First-principles data

PBE run on GeSSe, isolated sheet, +3% biaxial strain in its plane finished: ΔE vs. the undeformed cell = 17.54 meV atom⁻¹, average in-plane stress σ2D (+ tensile, − compressive) = 2.611 N/m
PET-OMat-S (machine-learned potential) run on ScYAl2N4 in P4/mmm finished: E_form = -1.2 eV per atom
revTPSS run on In5Cl9 in R-3c, at 3 GPa finished: conduction-band effective mass = 0.53 m₀
PET-OMat-S (machine-learned potential) run on WV3O8 in Pmmm, +2.25% shear strain between [010] and [001] (remark: doubtful: it relaxed to a cell whose proportions differ from the given one's by over 8%) finished: ΔE vs. the undeformed cell = 0.893 meV atom⁻¹, shear stress = 1.142 GPa
PET-OMat-S (machine-learned potential) run on TiNbRu2 in P4/mmm finished: single-crystal elastic constant C44 = 83.64 GPa
PBEsol run on bismuth oxytelluride in I4/mmm finished: electronic density of states near the Fermi level (within about 0.2 eV) = 0.044 states/eV per atom
GW (G0W0@PBE) run on ordered In0.5Al0.5N in P-6m2 finished: calculated lowest direct band-gap energy E_dir = 2.181 eV [experimental value: In0.5Al0.5N (alloy, wurtzite, P63mc): optical gap 2.56 eV (film, sputtered on sapphire, degenerate n-type 10^20-10^21 cm-3, Burstein-Moss shifted)]
HSE03 run on YGa2N3 in P-3m1, on the lattice of YSc2N3 finished: calculated lowest direct band-gap energy E_dir = 1.708 eV
HSE06 run on zinc-blende ZnS in F-43m, +0.75% shear strain between [001] and [110] finished: calculated lowest direct band-gap energy E_dir = 3.445 eV [experimental value: unstrained ZnS (sphalerite, F-43m): band gap 3.6 eV]
PBEsol run on SiSSe in P1, on the lattice of GeSSe finished: mean nearest-neighbour (NN) spacing = 2.209 Å, mean distance d_avg of the 4 nearest atoms from the Si site = 2.233 Å
PET-MAD-S 1.6 (machine-learned potential) run on Pt4Pd in R-3m, +1.6% biaxial strain in the (0001) plane, other dimensions held finished: ΔE vs. the undeformed cell = 10.18 meV atom⁻¹, average in-plane stress (σxx + σyy)/2 (tensile > 0) = 6.397 GPa
PBEsol run on GeHfO4 in Cmmm finished: calculated E_gap = 1.5 eV